tetragonal Ca2MgSi2Se7 in #113 by DFT-PBEsol => computed band gap 2.2 eV
orthorhombic Fe4Co3Mn in #47 by DFT-PBEsol (remark: doubtful) => longitudinal sound velocity vl (polycrystalline) 6.488 km s⁻¹, isotropic aggregate VS 3.890 km s⁻¹, θD from the mean sound velocity 588.8 K